A two-dimensional (2D) nanosheet of ordered SnS1.25Se0.75 was studied in PW91, where its computed band gap equals 1.07 eV. Within HSE06@PBE, cubic antiperovskite Na3OCl (in the unit cell of Na3OBr) is found to have a computed band gap of 3.42 eV.